- gas-phase ion-pair formation e⁻ + SiMe3(OAc) → SiMe3⁺ + OAc⁻ + e⁻: PBE0-D3(BJ)//ωB97X-D3(BJ) (remark: not checked against measurements) thermochemical onset at 0 K 8.18 eV
- reaction Ni(CO)4* → Ni(CO)3* + CO* on Al/Ni-terminated NiAl(110) precovered with 2.1 C2H5 per nm², 0.94 nm² cell: harmonic transition-state theory on rev-vdW-DF2 (remark: this method missed its lab check on clean surfaces' barriers; an adsorbed state may be short-lived; no saddle was found on the path; may be too fast, as any rise to the separated fragments isn't counted) log₁₀ of the forward rate constant k_f (s⁻¹) at 200 °C 12.8, log₁₀ of the forward rate constant k_f (s⁻¹) at 300 °C 13.0, log₁₀ of the forward rate constant k_f (s⁻¹) at 400 °C 13.1
- La-doped HfO2/SiO2 on Si(001), O atom (bonded to 2 Si at 1.62 to 1.73 Å with an angle of 153°; 1.7 Å from the defect's centre; at the Si/SiO2 interface at the channel's upper face) at a Si dangling bond (backed by two Si and one O) (charge -1; 0.2 Å into the Si from the Si/SiO2 interface at the channel's upper face) in a stack: HSE06 ΔSCF (remark: atoms' shifts narrowly missed their lab check; one small model of the interface) O 1s core-level shift relative to the mean binding energy inside the defect-free amorphous SiO2 on the channel's upper face -2.23 eV
- gaseous SbClBr, name: bromochloroantimony: B2GP-PLYP-D3(BJ)//ωB97X-D3(BJ) (remark: not checked against measurements) vertical ionisation energy (VIE) 8.20 eV, IE_ad 8.16 eV, EA_v 1.64 eV
- m-phase ZrO2 (P21/c), Ge dopant at 6.25% of cation sites, non-charge-compensated O vacancies at 3.12% of O sites, stress-free, one quasi-random Zr30Ge2O62 cell: r2SCAN (remark: not checked against measurements) energy referenced to the polar Pca21 structure -30.8 meV per formula unit
- diamond cubic Si (Fd-3m), nearest-neighbor B_Si–V_Si pair, charge -1, spin 1, about C3v symmetry, nucleus: Si with 4 Si at 2.36 to 2.37 Å, 2.37 Å from the atom with the most spin, mean of 6 alike: DD-PBE0 on HSE06 geometries N↑ − N↓ in the atom's Voronoi cell 0.048 electrons
- low-density amorphous InGaZnO4 (5.24 g/cm³), hydroxyl's O at interstitial H (charge -1; with two electrons trapped on metals): HSE06 ΔSCF on r²SCAN geometries (remark: a learned potential made the glass; without the cell's charged background, about 0.2 eV higher per unit of positive charge; some sites may ionize in a larger cell; some sites aren't minima in HSE06; most sites include a lasting rearrangement of the glass; most sites are probably less stable than at charge +1) avg. ΔBE(O 1s) (32 sites, vs. mean O BE of the defect-free film) 0.99 eV, O 1s core-level binding energy shift relative to the O average in the defect-free film (minimum over 32 sites) 0.00 eV, highest of 32 site-resolved oxygen 1s binding-energy shifts, with the oxygen mean in the defect-free film taken as zero 1.76 eV, average O 1s binding energy of the 3 sites bonded to 1 Ga and 1 Zn minus the average for O in the defect-free film 1.20 eV, average O 1s binding energy of the 6 sites bonded to 2 In and 1 Zn minus the average for O in the defect-free film 1.32 eV, O 1s core-level shift (CLS) averaged over the 3 sites with 3 In as bonded neighbours and referenced to the mean O binding energy in the defect-free film 1.19 eV
- ScAl (Pm-3m), point defect Al_i: r²SCAN + defect scattering theory (remark: not checked against measurements; may not be converged with the cell's size; a host atom left its site as it relaxed; may depend on the cell's size; another form has nearly the same energy) dilute-limit defect resistivity per at.% 21.8 μΩ cm per at.%
- anatase TiO2 (I41/amd), interstitial Cl: DD-RSH-CAM (remark: this charge state isn't settled) r_min(Cl–O), charge state q = +5 1.49 Å, r_min(Cl–O), charge state q = +3 1.60 Å, r_min(Cl–O), charge state q = +1 1.68 Å, r_min(Cl–O), charge state q = 0 2.13 Å, r_min(Cl–Ti), charge state q = -1 2.34 Å
- isolated Cl⁰–Ge⁰ atom pair, lowest electronic state found, head-on collision, by centre-of-mass energy: scalar-relativistic PBE0 (remark: not checked against measurements) r_min at 1 eV 1.631 Å, r_min at 3 eV 1.569 Å, r_min at 10 eV 1.433 Å, r_min at 30 eV 1.239 Å, r_min at 100 eV 0.968 Å, r_min at 300 eV 0.721 Å
- the aqueous cleavage of the In-O bond of In(OH)2(H2O)-OSn(OH)3 (a cluster model of an oxide of In, Ga, Zn or Sn, such as IGZO or ITO) by oxalic acid, 3 further explicit waters, etchant at 1 mol/L, a path on which the metal first binds the new group: ωB97M-V/SMD//B3LYP-D4 (remark: this method missed its lab check; the change with temperature is unreliable; the metal has fewer neighbors than in many solids, so may react far more easily than its film; the metal may hold too few waters; ωB97M-V's barriers on metals are below measured ones; forms with a further bridge, which can be much lower, were left out) Gibbs free energy barrier at 80 °C (largest rise from the reactants or any preceding minimum) 55.4 kJ/mol, log10 of the Eyring rate constant per bond (s⁻¹) at 80 °C and 1 M etchant 4.7
- Ru (P6_3/mmc), B bound to a monovacancy: PBEsol on rescaled r²SCAN geometries (remark: not checked against measurements) log10 of the vacancy concentration per host atom required to trap 50% of the B at 100 °C -30.3, log10 of the vacancy concentration per host atom required to trap 50% of the B at 400 °C -17.6, log10 of the vacancy concentration per host atom required to trap 50% of the B at 800 °C -11.8
- gas-phase reaction NbCl5 + HF → NbFCl4 + HCl: ωB97M-V//PBE0-D3(BJ) (remark: not checked against measurements; the barrier from the reactants' complex may be much higher) ΔH^‡ at 298 K for one step, referenced to isolated reactants 0.5 kJ/mol, single-step Gibbs energy of the transition state relative to separated reactants at 298 K and 1 bar 41 kJ/mol, single-step Gibbs energy of the transition state relative to separated reactants at 500 K and 1 bar 69 kJ/mol, single-step Gibbs energy of the transition state relative to separated reactants at 700 K and 1 bar 97 kJ/mol
- wurtzite GaN, nearest-neighbor B_Ga–V_Ga pair, charge -3, C1 symmetry, local vibrational mode: the 2nd highest of 6 found about its light atoms, in a phonon gap: PBEsol at r²SCAN's lattice (remark: its lab check passed, but had no case like this; the defect has a further local mode, which wasn't calculated; further local modes may be missing) vibrational frequency in the harmonic approximation 481 cm⁻¹
- MgO (Fm-3m), Mg primary knock-on atom (PKA), bonded to 6 O, 184-atom cell at 0 K, kicked about 3° off [100], 3° from pointing at a bonded neighbour, on a line that passes 0.1 Å from the O atom 2.1 Å ahead, one trajectory after a recoil of 117 eV: PBEsol on r²SCAN geometries (remark: not checked against measurements) highest potential energy of any trajectory frame, referenced to the ideal crystal 66.52 eV
- reaction 1/2 [RhCl(PF3)2]2(g) + 1/6 B2H6(g) → Rh(s) + 1/3 BCl3(g) + 2 PF3(g) + 1/2 H2(g): RPBE//rev-vdW-DF2 (remark: this method missed its lab check, putting depositions too far uphill) ΔE_rxn (electronic) 0.52 eV, free energy change of the reaction at 200 °C, 1 bar of each gas -1.27 eV, free energy change of the reaction at 300 °C, 1 bar of each gas -1.59 eV, free energy change of the reaction at 400 °C, 1 bar of each gas -1.91 eV
- amorphous phase of In-Ga-Zn-O with 4:2:3 cation stoichiometry, defect-free: HSE06 on r²SCAN geometries (remark: such values missed their lab check, which had only other elements; a learned potential made the glass) mean ¹¹⁵In NQCC magnitude (C_Q, average of 6 quenched configurations) 209 MHz, average magnitude of the ¹¹⁵In quadrupole coupling constant C_Q, lowest of 6 melt-quenched structures 192 MHz, average magnitude of the ¹¹⁵In quadrupole coupling constant C_Q, highest of 6 melt-quenched structures 221 MHz, scatter (1σ) of the mean size of the quadrupole coupling C_Q of ¹¹⁵In (over 6 quenched samples) 10 MHz
- ZnBr2* dissociation to ZnBr* + Br* at the (110) surface of molybdenum: harmonic transition-state theory on r²SCAN+rVV10//rev-vdW-DF2 (remark: the same calculation in rev-vdW-DF2 missed its lab check on barriers; no saddle, as the path falls straight to the products; a reactant or product has no intact minimum) common logarithm of the rate constant of the back reaction in s⁻¹ per site, at 300 °C and unit coverages 7.6
- amorphous In-Ga-Zn oxide (In:Ga:Zn = 2:3:1), O atom (bonded to 3 Ga; 3.09 Å from the defect) at an O vacancy (charge +2; the missing O was bonded to 1 In and 2 Ga; nearest metals In at 2.1 Å, Ga at 2.3 Å, Ga at 2.5 Å, Ga at 2.6 Å and Ga at 3.5 Å): HSE06 on r²SCAN geometries (remark: such values missed their lab check; a learned potential made the glass) ¹⁷O NMR quadrupolar coupling parameter C_Q 5.35 MHz
- HfO2:Ca (Pca2₁, 3.12% cation-site substitution, 1.56% of O sites vacant for charge balance), (111) film at -1% biaxial strain, one quasi-random Hf31CaO63 cell, uniform polarization reversal with oxygen crossing the cation planes, through Pbcm: HSE06 on r²SCAN+rVV10 geometries calculated band gap E_g (at the transition state) 4.88 eV
- 4-layer stack of InSe in AbbA CaaC AccA CbbC stacking, sites lettered from the bottom, anions in capitals: rev-vdW-DF2 (remark: not checked against measurements) mean on-site electrostatic potential of layer 2 with respect to that of layer 1 (layers labeled from the bottom) 28.9 mV, mean on-site electrostatic potential of layer 3 with respect to that of layer 2 (layers labeled from the bottom) 0.0 mV, mean on-site electrostatic potential of layer 4 with respect to that of layer 3 (layers labeled from the bottom) -28.9 mV
- amorphous quaternary In-Ga-Zn-O oxide, In:Ga:Zn = 2:1:3 by atom count: r2SCAN (remark: a learned potential made the glass; sensitive to soft modes) ionic part of the static dielectric constant 10.5
- ordered Hf0.5Zr0.5O2 (Pc), nearest-neighbor C_O–H_i pair, polar orthorhombic phase, Hf and Zr in alternate (001) planes, charge -1, on the O site with 2 Hf at 2.12 to 2.24 Å and 2 Zr at 2.15 to 2.26 Å, atom: C with 1 H at 1.10 Å, 2 Hf at 2.18 to 2.20 Å, 2 Zr at 2.20 to 2.22 Å and 6 O at 2.62 to 2.82 Å, part of the defect: r2SCAN ground-state Bader charge of C -1.48 e
- interstitial B in the subsurface of Al-terminated θ-CuAl2(001), 1.4 B atoms/nm², most stable site up to 2.15 Å deep: RPBE on rescaled rev-vdW-DF2 geometries (remark: the same calculation in rev-vdW-DF2 missed its lab check on pure metals) formation energy of absorbed B from gas-phase BH3 with 3/2 H2(g) as by-product (negative means exothermic) 0.53 eV, relative energy vs. surface B 0.49 eV
- ordered Ga0.25Al0.75P (P-43m), point defect Bi_P, an ordered alloy: HSE06 highest stable charge state 1 e, lowest stable charge state 0.00 e
- non-polar orthorhombic (Pbcn) HfO2 with Al on 12.5% of the cation sites and compensating vacancies on 3.12% of the O sites, with the dopants filling adjacent cation planes in turn, normal to the polar phase's b axis, stress-free, Hf28Al4O62 cell: r²SCAN+rVV10 effective coordination number of Al 4.7, average bond length l_av of Al 1.845 Å, effective coordination number of Hf 5.8, average bond length l_av of Hf 2.076 Å, effective coordination number of O 2.8, average bond length l_av of O 2.040 Å
- isolated Fe⁰–Kr⁰ atom pair, lowest electronic state found, relative to the separate atoms: scalar-relativistic Hartree-Fock (remark: not checked against measurements) pair potential V(r) at r = 0.25 Å 9672.3 eV, pair potential V(r) at r = 0.3 Å 6387.7 eV, pair potential V(r) at r = 0.35 Å 4286.9 eV, pair potential V(r) at r = 0.4 Å 2926.6 eV, pair potential V(r) at r = 0.45 Å 2077.9 eV, pair potential V(r) at r = 0.5 Å 1529.6 eV
- gas-phase dissociative electron attachment e⁻ + GaMe2Cl → GaMe2 + Cl⁻: B2GP-PLYP-D3(BJ)//ωB97X-D3(BJ) (remark: not checked against measurements) thermochemical onset at 0 K 1.19 eV
- InP (110) surface, otherwise clean, reaction C2H5* → H* + C2H4(g) (β-hydride elimination; the group's β H atom goes to a surface P atom that is bonded to its site) at two bonded surface atoms (In-C2H5 and bare P), 1.47 nm² cell: RPBE//r²SCAN+rVV10 (remark: not checked against measurements; the reference surface relaxed to a lower form) E_act 1.11 eV, reverse barrier from the adsorbed products 0.60 eV
- P2/t-MoSi2(112) (Si-terminated): rev-vdW-DF2 (remark: the surface itself rearranges) shortest adsorbate-to-substrate P–Si bond distance 2.23 Å, shortest adsorbate-to-substrate P–Mo bond distance 2.60 Å, r(P–P) within the adsorbate 2.23 Å
- (10-10)-oriented 180° domain wall in Ga0.833In0.167N with the wurtzite structure, the zigzag inversion boundary IDB*, one random arrangement of 216 sites: HSE06 on r²SCAN+rVV10 geometries (remark: not checked against measurements) domain wall formation energy per unit area 280 mJ/m², average domain wall migration barrier per unit area for a one-step advance of a flat wall 552 mJ/m²
- an isolated pair of neutral Ti and Zr atoms, lowest electronic state found, relative to the separate atoms: scalar-relativistic r²SCAN (remark: not checked against measurements) pair potential V(r) at r = 0.25 Å 9227.8 eV, pair potential V(r) at r = 0.3 Å 6110.9 eV, pair potential V(r) at r = 0.35 Å 4169.1 eV, pair potential V(r) at r = 0.4 Å 2870.0 eV, pair potential V(r) at r = 0.45 Å 2051.0 eV, pair potential V(r) at r = 0.5 Å 1510.3 eV